crystal	system	theory	Bader charge of the reacting Fe atom at the transition state [e]
α-cristobalite SiO2(101) with 4.9 single silanols per nm²	reaction O-Fe(iPr-amd)* + H2 → O-FeH* + HiPr-amd (co-reactant's ligand exchange; following O-H* + Fe(iPr-amd)2 → O-Fe(iPr-amd)* + HiPr-amd; the grafted Fe is bonded to one O and one OH of the surface; iPr-amd = N,N'-diisopropylacetamidinato), 1.63 nm² cell	r2SCAN+rVV10	1.32